Computed values

tetragonal S4 Sc2 Sr1 in I422, no. 97, constrained to the SrAl₂S₄ lattice by MVS -> hole eff. mass (directional harmonic avg.) 2.023 mₑ
InAl3SbAs3 in P3m1, -1% biaxial strain in the (0001) plane by DFT-PBEsol -> hole eff. mass (directional harmonic avg.) 0.200 mₑ, strain energy Es 2.216 meV/atom, mean in-plane normal stress in the tension-positive convention -1.385 GPa
rhombohedral Al2 O6 Pb1 Zr1 in R3, no. 146 by DFT-PBEsol -> hole eff. mass (directional harmonic avg.) 1.393 mₑ, median energy of optical transitions 7.388 eV
hexagonal As1 Pb1 Rb1 in P6₃mc, no. 186 by MVS -> hole eff. mass (directional harmonic avg.) 0.487 mₑ
monoclinic Br1 Pd1 Se1 in C2/m, no. 12 by r2SCAN+rVV10 -> hole eff. mass (directional harmonic avg.) 1.644 mₑ
triclinic C₈H₁₀FNO in P-1, no. 2 by r2SCAN+D3(BJ)-ATM (remark: doubtful) -> hole eff. mass (directional harmonic avg.) 4.763 mₑ
PbTi2GeO6 in Fm-3m, at 8 GPa by DFT-PBEsol -> hole eff. mass (directional harmonic avg.) 0.397 mₑ
monoclinic Cl8 Hg2 Pd1 Rb2 in C2/m, no. 12 by WC (remark: doubtful) -> hole eff. mass (directional harmonic avg.) 4.859 mₑ
rhombohedral O3 Sn1 Zn1 in R32, no. 155 by r2SCAN+rVV10 -> hole eff. mass (directional harmonic avg.) 1.642 mₑ
trigonal Al3 As6 Ga2 In1 in P3m1, no. 156, +0.8% [11-20] uniaxial strain by DFT (r2SCAN) -> hole eff. mass (directional harmonic avg.) 0.265 mₑ, strain energy Es 0.492 meV/atom, tension-positive uniaxial stress 0.866 GPa
orthorhombic ordered In₀.₇₅Ga₀.₂₅P in Amm2, no. 38, +0.75% (001) biaxial strain by DFT (r2SCAN) -> hole eff. mass (directional harmonic avg.) 0.188 mₑ, strain energy Es 0.846 meV/atom, mean in-plane normal stress in the tension-positive convention 0.765 GPa
orthorhombic Mg6 Pb2 S1 Se4 Te3 in Fmm2, no. 42, (001) in-plane biaxial strain of -3%, no out-of-plane cell relaxation by DFT (r2SCAN) -> hole eff. mass (directional harmonic avg.) 1.736 mₑ, strain energy Es 15.15 meV/atom, mean in-plane normal stress in the tension-positive convention -2.724 GPa
monoclinic Al1 Ga1 N4 Y2 in C2/m, no. 12 by DFT (r2SCAN) -> hole eff. mass (directional harmonic avg.) 0.564 mₑ
trigonal Ca3 O14 Sc3 Sn2 Ta1 in P321, no. 150, P = 3 GPa by DFT (r2SCAN) -> hole eff. mass (directional harmonic avg.) 1.744 mₑ
C8H5ClN4 in P-1 by PBEsol+D3(BJ) -> hole eff. mass (directional harmonic avg.) 2.055 mₑ
rhombohedral Ag1 Fr3 P1 Rb2 Sb1 in R3m, no. 160, constrained to the Fr₃K₂AgSbP lattice by DFT (r2SCAN) -> hole eff. mass (directional harmonic avg.) 1.021 mₑ